r²SCAN gives O$_4$ThTi in I4$_1$/amd, No. 141 an electron mass m* in the basal (ab) plane of 2.5 m_e and an effective electron mass in the c direction of 1.4 m_e. r2SCAN+rVV10 gives Bi$_4$CaY$_3$ in P2/c, No. 13 a Drude plasma energy ħΩ_p of 2.73 eV, a √⟨v_F²⟩ of 5.42 ×10⁵ m/s, a ρ$_0$ × λ of 38.9 ×10⁻¹⁶ Ω m², a plasma frequency along the direction where it is lowest of 2.38 eV, a largest principal value of ω$_p$ of 2.98 eV and a resistivity × MFP along the best axis of 33.0 ×10⁻¹⁶ Ω m². r2SCAN+rVV10 gives rhombohedral bismuth a Bi 6s projected DOS at the Fermi level (states/eV per Bi atom) of 0.010 and a Bi 6p projected DOS at the Fermi level (states/eV per Bi atom) of 0.064. r²SCAN gives CdCu$_2$GeS$_3$Te in Cm, No. 8 an elastic constant C$_{46}$ of -1.0 GPa. r2SCAN+rVV10 gives C$_{17}$H$_{14}$O$_6$ in P$\bar{1}$, No. 2 a m$_e$* of 15.00 m_e. r²SCAN predicts that BaCa$_2$Ge$_4$ in Immm, No. 71 has a Drude plasma energy ħΩ_p of 3.57 eV, a √⟨v_F²⟩ of 5.84 ×10⁵ m/s, a ρ$_0$ × λ of 23.8 ×10⁻¹⁶ Ω m², a plasma frequency along the direction where it is lowest of 2.39 eV, a largest principal value of ω$_p$ of 5.07 eV and a resistivity × MFP along the best axis of 12.7 ×10⁻¹⁶ Ω m². r²SCAN predicts that AgCu$_2$La$_2$Pd$_5$ in P4/mbm, No. 127 has an unscreened Drude plasma energy of 2.60 eV, a smallest eigenvalue of the unscreened plasma frequency tensor of 2.25 eV, a first (lowest) plasmon energy of 8.46 eV, a percentage of solar radiation absorbed by an opaque slab of 45 %, a luminous transmittance T$_{lum}$ for a 10 nm thin film of 21 % and a hyperbolic window width of 0.00 eV. r²SCAN predicts that SrCeMoN4 in P21/m has an enthalpy of formation of -1.09 eV per atom. r²SCAN predicts that VPd14Al in P4/mmm has a V 3d projected DOS at the Fermi level (states/eV per V atom) of 2.11, a Pd 4d projected DOS at the Fermi level (states/eV per Pd atom) of 0.95 and an Al 3p projected DOS at the Fermi level (states/eV per Al atom) of 0.27. r2SCAN+rVV10 predicts that BiGaMg in Pnma, No. 62 has a Ga 4s projected DOS at the Fermi level (states/eV per Ga atom) of 0.045, a Ga 4p projected DOS at the Fermi level (states/eV per Ga atom) of 0.24, a Bi 6s projected DOS at the Fermi level (states/eV per Bi atom) of 0.049 and a Bi 6p projected DOS at the Fermi level (states/eV per Bi atom) of 0.096. r²SCAN gives AgAu$_4$Pd$_5$ in P4/mmm, No. 123 a hyperbolic window width of 0.00 eV and an average interband ε₂ between 800 and 2500 nm of 23. r²SCAN predicts that tin-119 Mössbauer spectra of C$_2$SnV$_4$Zn in P$\bar{6}$m2, No. 187 has an isomer shift (IS) at the Sn site relative to CaSnO$_3$ or SnO$_2$ of 1.92 mm/s, an electric quadrupole splitting at the tin nucleus of 2.19 mm/s, a tin electric field gradient (V$_{zz}$) of -26.4 ×10²¹ V/m² and an EFG asymmetry (Sn) of 0.04. r2SCAN+U gives BiFeO$_5$Sr$_2$ in Cmc2$_1$, No. 36 a Bi 6s PDOS per atom integrated over occupied states of 1.7, a centroid of the occupied Bi 6s PDOS (E$_{VBM}$ = 0) of -8.38 eV, a Bi 6p PDOS per atom integrated over occupied states of 1.5, a centroid of the occupied Bi 6p PDOS (E$_{VBM}$ = 0) of -3.42 eV, a Fe 3d PDOS per atom integrated over occupied states of 5.8 and a centroid of the occupied Fe 3d PDOS (E$_{VBM}$ = 0) of -5.32 eV. r²SCAN predicts that IrNi$_2$ in P$\bar{3}$m1, No. 164 has a volume of 12.2 A^3/atom. r2SCAN shifted to the HSE06 gap predicts that Cu$_2$LaO$_7$Ra$_2$Tl in Pmm2, No. 25 has a n$_a$(589 nm) of 2.74, a n$_b$(589 nm) of 2.29 and a refractive index n$_c$ at 589 nm of 2.75. r²SCAN gives BaBiO$_6$SrY in P222, No. 16 a nearest-neighbour Bi–O distance of 2.09 Å, a nearest-neighbour Y–O distance of 2.21 Å, a nearest-neighbour Sr–O distance of 2.56 Å and a nearest-neighbour Ba–O distance of 2.72 Å. r²SCAN gives NbSiTi in Pnma, No. 62 an elastic constant C$_{44}$ of 98.6 GPa, an elastic constant C$_{55}$ of 63.6 GPa and an elastic constant C$_{66}$ of 110 GPa. HSE06 gives RbAgH2 in I-42d a theoretical band gap of 3.37 eV. r²SCAN gives BaDyIO$_6$ in P312, No. 149 an enthalpy of formation of -2.08 eV per atom. HSE06 predicts that O$_5$PTe in Pnma, No. 62 has a theoretical band gap with SOC of 0.00 eV. r²SCAN gives AgGa$_2$Rh$_4$Zn in P4/mmm, No. 123 a Ga 4s PDOS per atom integrated over occupied states of 1.2, a gallium 4s band centre (filled states only, Fermi level at zero) of -7.02 eV, a Ga 4p PDOS per atom integrated over occupied states of 2.2 and a gallium 4p band centre (filled states only, Fermi level at zero) of -3.70 eV. r2SCAN+rVV10 predicts that BaRhSb in P2$_1$3, No. 198 has an elastic constant C$_{11}$ of 86.3 GPa, an elastic constant C$_{12}$ of 53.8 GPa and an elastic constant C$_{44}$ of 21.6 GPa. r²SCAN predicts that Mg$_3$TeO$_6$ (magnesium orthotellurate) in R$\bar{3}$, No. 148 has an effective hole mass parallel to the ab plane of 6.4 m_e and a hole eff. mass (c direction) of 6.7 m_e. r²SCAN gives Ir$_2$RhY$_4$ in R$\bar{3}$m, No. 166 a C$_{abs}$/V of a small sphere in water (400–700 nm) of 21 μm²/μm³ and a C$_{abs}$/V of a small sphere in water (700–1350 nm) of 5.5 μm²/μm³.